Calculated properties

## NaBe2(BO3)F2 (No. 9), gap: HSE06, wavelength: 589, thickness: 500
r²SCAN+rVV10 results
computed Kane energy at the minimum direct band gap: 0.00 eV

## Cd2SnO4 (Pbam)
r²SCAN+rVV10 results
computed Kane energy at the minimum direct band gap: 0.00 eV